DFT results

- TaWCr2 in P4/mmm, neutral N interstitial, 32-atom cell: vdW-DF3-opt2 DOS within ~0.4 eV of EF 0.654 states/eV per atom